Computed values

When Na₂CeYF₈ (No. 119) is calculated with r2SCAN+U, the F 2p orbital occupancy per atom is 5.6 and the mean energy of the filled fluorine 2p states measured from the valence band edge is -5.64 eV.